Computed values

DFT-PBEsol gives the band of the C-C stretch of CH bonded to two C and Hf (mixed with the skeletal bend at Hf bonded to five C, N and two O; the lower in wavenumber of 2 such; one mode per cell) at the reacting site after the step O-H* + O-Hf(C5H5)(NMe2)2* → (O)2Hf(C5H5)(NMe2)* + HNMe2 (earlier: HfCp(NMe2)3 binds at O-H and loses NMe2 as HNMe2) on amorphous SiO2 with 4.1 OH per nm² (1.5 nm² cell) (remark: one small patch, and a learned potential made the glass; the product may have lower forms) a mean length of the bonds involved in the stretch of 1.420 Å.
r2SCAN+rVV10 predicts that the band of the Hf-O stretch of O bonded to Hf and Si (mixed with the motion of the slab's own bonds; one mode per cell) at the reacting site after the step O-H* + Hf(NEtMe)4 → O-Hf(NEtMe)3* + HNEtMe on Si(100)-(2×1) surface made up of H–Si–Si–OH dimers with all OH groups on one side of the row (1.2 nm² per periodic cell) (remark: the product may have lower forms) has a mean length of the bonds involved in the stretch of 1.961 Å, a longitudinal Cartesian force constant between the bonded atoms of 19.3 eV/Å² and a relative weight of the specified vibration in the band of 42 %.
DFT-PBEsol gives the band of the antisymmetric N-H stretch of NH2 bonded to Si (one mode per cell) at the reacting site before the step N-MoF5* + NH3 → N-MoF4(NH2)* + HF (earlier: MoF6 binds at N-H and loses F as HF; one surface proton had also moved) on β-Si3N4(0001) with 6.0 NH2 and 6.0 NH per nm² (1.5 nm² cell) a mean length of the bonds involved in the stretch of 1.022 Å.
r2SCAN+rVV10 predicts that the band of the Si-Cl stretch of Cl bonded to Si (mixed with the motion of the slab's own bonds; one mode per cell) at the reacting site after the step O-H* + SiH2Cl2 → O-SiH2Cl* + HCl on hydroxyl-terminated α-Al₂O₃(0001) (15.3 μ-OH/nm²) (1.4 nm² per periodic cell) (remark: the product may have lower forms) has a mean length of the bonds involved in the stretch of 2.088 Å and a longitudinal Cartesian force constant between the bonded atoms of 11.6 eV/Å².
DFT-PBEsol predicts that the band of the antisymmetric C-O stretch of O bonded to C and Hf (one mode per cell) at the reacting site after the step OH* + CF3COOH → O2CCF3* + H2O on (-111) facet of monoclinic HfO₂ hydroxylated to 2.3 terminal and 2.3 bridging OH sites per nm² (1.3 nm² per periodic cell) (remark: the product may have lower forms) has a mean length of the bonds involved in the stretch of 1.254 Å.
r2SCAN+rVV10 gives the band of the Ge-H stretch of GeH bonded to three Ge (one mode per cell) at the reacting site before the step I* + H* → HI(g) (at facing atoms of two dimer rows (Ge-I and Ge-H)) on otherwise bare Ge(001)-2×1 (2.6 nm² per periodic cell) a mean length of the bonds involved in the stretch of 1.536 Å and a longitudinal Cartesian force constant between the bonded atoms of 15.5 eV/Å².